formula, symmetry, case, functional, result
LaScAl4, #216, periodic 1/1 multilayer, PBEsol, density of states within about 0.4 eV of the Fermi energy 0.617 states/eV per atom; G_Hill 44.12 GPa; polycrystalline Young's modulus (Hill) 111.4 GPa; ν_H 0.262; longitudinal sound velocity v_l (polycrystalline) 5.824 km/s; transverse wave speed c_T in a polycrystalline solid 3.306 km/s
CuAl4, #12, -, r2SCAN, density of states within about 0.4 eV of the Fermi energy 0.340 states/eV per atom
CuCd5, P4/mmm, -, LDA, density of states within about 0.4 eV of the Fermi energy 0.357 states/eV per atom
BaLaLuO2, #59, periodic 2/2 multilayer, SOGGA, density of states within about 0.4 eV of the Fermi energy 0.829 states/eV per atom
fluorite-type CuAl2, -, -, r2SCAN, density of states within about 0.4 eV of the Fermi energy 0.268 states/eV per atom
CrN, #62, -, PBEsol, density of states within about 0.4 eV of the Fermi energy 0.659 states/eV per atom
Nb3Ru, #63, -, PBEsol, density of states within about 0.4 eV of the Fermi energy 0.631 states/eV per atom
WRu2In, #225, -, v2-sregTM, density of states within about 0.4 eV of the Fermi energy 1.192 states/eV per atom
HfTiAg2, P21/m, 4 + 4 superlattice, r2SCAN-L, density of states within about 0.4 eV of the Fermi energy 0.590 states/eV per atom
TiNiPt2Al2, #38, -, PBEsol, density of states within about 0.4 eV of the Fermi energy 0.685 states/eV per atom
Fe3AlGe2, P4/mmm, -, LDA, density of states within about 0.4 eV of the Fermi energy 0.812 states/eV per atom
Au8CuAgIn2, #51, periodic 2/2 multilayer, HSE06, density of states within about 0.4 eV of the Fermi energy 0.246 states/eV per atom
Ca2CuZn4Ge3, #115, -, r2SCAN+SOC, density of states within about 0.4 eV of the Fermi energy 0.245 states/eV per atom
HgSbAs, #160, -, r2SCAN, density of states within about 0.4 eV of the Fermi energy 0.293 states/eV per atom
Ta5Ru, #12, -, PBEsol, density of states within about 0.4 eV of the Fermi energy 0.731 states/eV per atom
Mg4Ru2CuAg, P4/mmm, 1 + 1 superlattice, r2SCAN+SOC, density of states within about 0.4 eV of the Fermi energy 0.462 states/eV per atom